Compound, Space group, Case, Theory, Remark, Result
MgBeSn₂As₄, I4̄, -, MACE-MPA-0 (machine-learned potential), -, volume 25 Å³ per atom
AlB₂P₂Sb, P3m1, -, PET-OMAD-S (machine-learned potential), -, volume 17 Å³ per atom
GdPd₂Si₃, P6/mmm, -, PET-OMat-S (machine-learned potential), -, bulk modulus 114 GPa
BaPd₂PAs, I4/mmm, "neutral phosphorus vacancy, periodic cell with 30 atoms", mBEEF, -, density of states within about 0.4 eV of the Fermi level 0.361 states/eV per atom
Zr₄Al, I4/m, "(001) facet, film thickness 6.4 Å", r²SCAN+rVV10, -, work function 3.7 eV
strontium zinc oxide (SrZnO₂), Pnma, "(010) facet, film thickness 5.0 Å", DFT-r2SCAN, -, surface energy 1.6 J/m²
HgGa4Sb4Te, R3m, "(11-20) surface, 4.4 Å film", r²SCAN+SOC, doubtful: it includes the strain energy of another functional's geometry, surface energy 0.4 J/m²
CaBiBS₄, C2/m, "2D form, thickness of 2 layers", HISS+SOC, doubtful, hole mass (harmonic mean over directions) 0.560 m_e
RhAgTe₄, P2/m, -, optB86b-vdW, -, density of states within about 0.2 eV of the Fermi level 0.365 states/eV per atom
FeSbTe, P2₁/c, "(001) facet, film thickness 5.9 Å", DFT (LDA), doubtful: it includes the strain energy of another functional's geometry, surface energy 1.1 J/m²
scandium aluminate (ScAlO₃), P2₁/m, "(010) facet, film thickness 6.5 Å", HSE12s, -, calculated band gap 5.1 eV
La₂Cu₂GeSn, P6̄m2, "antimony-for-germanium substitution, 1 in every 4 substituted", HISS, -, density of states within about 0.4 eV of the Fermi level 0.380 states/eV per atom
Ti₅Te, Cmmm, "neutral oxygen interstitial, supercell of 36 atoms, under titanium-rich conditions", DFT-HSE06, doubtful: it includes the strain energy of another functional's geometry, formation energy -5.1 eV
Ca3Bi3As2PSe2S, P1, -, DFT-PBEsol, -, hole mass (harmonic mean over directions) 0.380 m_e; shear modulus (Hill average) 34.39 GPa; Young's modulus (Hill average) 85.73 GPa; highest zone-centre vibration of the computed cell 243.6 cm⁻¹; energy of mixing from Ca3Bi3As2PS3 and Ca3Bi3As2PSe3 in the Cm structure 2.472 meV/atom; Poisson's ratio (Hill average) 0.247
Ba₃EuH₄Cl₄, I4mm, -, DFT-r2SCAN, -, magnetic moment 0.6 μB per atom
Pt₂Ge, I4/mmm, "antimony-for-germanium substitution, 1 in every 8 substituted", DFT (LDA), doubtful: it includes the strain energy of another functional's geometry, substitution energy 0.7 eV
mercury tungstate (HgWO₄), C2/c, "gallium-for-mercury substitution, 1 in every 4 substituted", DFT-r2SCAN, doubtful, substitution energy -1.3 eV
magnesium sulfate (MgSO₄), I4̄, "(100) facet, film thickness 13.1 Å", r²SCAN+D3(BJ), -, electron affinity 3.0 eV
Hf₃Mn₂Ir, P4/mmm, "(101) facet, film thickness 12.0 Å", DFT-r2SCAN, -, density of states within about 0.2 eV of the Fermi level 0.408 states/eV per atom; spin polarisation near the Fermi level -2.41 %; largest spin moment on one atom 4.136 μB
K₂CuNbS₄, Fddd, "(100) facet, film thickness 5.5 Å", DFT-HSE06, -, ionization energy 4.5 eV
Hf₂Pd₃In, P3̄m1, "magnesium-for-indium substitution, 1 in every 6 substituted", r²SCAN+SOC, -, density of states within about 0.4 eV of the Fermi level 0.577 states/eV per atom
MgLa2Ir4Si3, C222, -, DFT-r2SCAN, -, lattice constant a 5.897 Å; lattice constant b 5.899 Å; lattice constant c 10.38 Å
Sn₃Si₅C₆Ge₂, P1, "aluminum-for-silicon substitution (site 5 of 5), 1 in every 10 substituted", DFT-r2SCAN, -, lattice constant a 3.369 Å; lattice constant b 6.099 Å; lattice constant c 11.97 Å; mean distance from the doped site to its 4 nearest neighbours 2.192 Å; change in volume per atom 0.396 %
HfNb₄N₅, I4/m, -, r²SCAN+SOC, -, volume 11 Å³ per atom